Computed values

At the PET-MAD-S 1.6 (machine-learned potential) level, Cu21SiGe2 (Immm, #71) shows a volume per atom of 11.8 Å³ per atom.